Calculated properties

Task: estimate the rev-vdW-DF2 result for the formation of gas-phase Ta2Cl10 from crystalline Ta2Cl10 (molecular solid crystallizing in C2/m, primitive cell containing 3 formula units) (remark: this method missed its lab check on differences between like compounds; probably too high, as the crystal has no thermal expansion or disorder).
Answer: sublimation entropy at 298 K and 1 bar 207 J/(mol K)

Q: What does optB88-vdW//rev-vdW-DF2 give for the reaction BH3* + Cl* → BH2* + HCl* on Rh(111) precovered with 6.0 Cl per nm² (surface cell area 1.01 nm²) (remark: not checked against measurements)?
A: The reaction energy (each species adsorbed separately) is 0.30 eV.

Q: What does transition-state theory on HSE06-D3(BJ)//r²SCAN+rVV10 give for the etch step (*O)3Si(OH) + HCl(g) → (*O)2SiCl(OH) + *OH (HCl breaking the Si-O back bond) on amorphous SiO2 (4.1 OH/nm²) (Si site, starting Si-O bonds (Å): 1.60, 1.63, 1.64, 1.64, cell 1.45 nm²) (remark: r2SCAN+rVV10 missed its lab check on barriers; one patch of a glass that a learned potential made; one site of one small amorphous model; the surface is metastable, as it has a lower form)?
A: The log10 of the rate of crossing the barrier in s⁻¹ (from the gas at 1 Torr, per free site, 25 °C) is -16.1, the log10 of the rate of crossing the barrier in s⁻¹ (from the gas at 1 Torr, per free site, 250 °C) is -8.2, the log10 of the rate of crossing the barrier in s⁻¹ (from the gas at 1 Torr, per free site, 600 °C) is -3.9, the log10 of the rate constant of crossing the barrier in s⁻¹ (from the adsorbed state, 25 °C) is -12.3, the log10 of the rate constant of crossing the barrier in s⁻¹ (from the adsorbed state, 250 °C) is -2.0 and the log10 of the rate constant of crossing the barrier in s⁻¹ (from the adsorbed state, 600 °C) is 3.4.

Q: What does HSE06 ΔSCF on r²SCAN+rVV10 geometries give for a surface Al atom (bonded to F and 2 O, and to F of the adsorbate; 1.0 Å below the adsorbate-free surface's top heavy atom) beside intact adsorbed SiF4 on non-crystalline Al2O3 carrying 7.2 fluorine atoms per nm² of surface (at a coverage of 0.90/nm²) (remark: its lab check passed, but had no case like this; one small patch, and a learned potential made the glass; the surface is metastable, as it has a lower form; its calibration, in a metal, may not carry over; at best metastable, as a reacted form is lower; a bond of the surface opens)?
A: The core-level Al 2p3/2 binding energy (from the vacuum level of the adsorbate-free surface, calibrated to one measured line) is 81.49 eV.